formula	space group	theory	index of refraction computed with r²SCAN	birefringence Δn (r2SCAN)
CaGe5(P2Se6)3	P1	r²SCAN, on the structure from r²SCAN+rVV10, of the electrons alone, at long wavelengths	2.868	0.255
pyrite-type magnesium ditelluride	-	r²SCAN, on the structure from HSEsol, of the electrons alone, at long wavelengths	2.956	0.000